DFT results

Crystal; Space group; Functional; Result
orthorhombic ZrSnSb; Fddd; DFT (r2SCAN); "interband part of Im ε(ω) at a photon energy of 3 eV 18; interband part of Im ε(ω) at a photon energy of 5 eV 11"
orthorhombic CaNi₅Ga₂; Immm; DFT (r2SCAN); "plasma energy ħω_p 3.99 eV; vF,rms 4.62 ×10⁵ m/s; interconnect figure of merit ρλ 14.9 ×10⁻¹⁶ Ω m²; minimum plasma frequency 2.87 eV; maximum plasma frequency 4.80 eV; ρ × λ (best axis) 10.7 ×10⁻¹⁶ Ω m²"
tetragonal Sc₅Mg₄Cu; P4/mmm; DFT (r2SCAN); "interband part of Im ε(ω) at a photon energy of 0.5 eV 51; interband part of Im ε(ω) at a photon energy of 0.75 eV 32; interband part of Im ε(ω) at a photon energy of 1 eV 27; interband part of Im ε(ω) at a photon energy of 1.25 eV 23; interband part of Im ε(ω) at a photon energy of 1.5 eV 19; interband part of Im ε(ω) at a photon energy of 2 eV 14"
tetragonal La₂RhIr₃Sb₄; P4̄m2; DFT (r2SCAN); "number of 5d electrons per iridium atom in filled states 8.2; centre of gravity of the occupied Ir 5d states with respect to the Fermi energy -3.02 eV; number of 5s electrons per antimony atom in filled states 1.5; centre of gravity of the occupied Sb 5s states with respect to the Fermi energy -10.44 eV; number of 5p electrons per antimony atom in filled states 3.3; centre of gravity of the occupied Sb 5p states with respect to the Fermi energy -4.22 eV"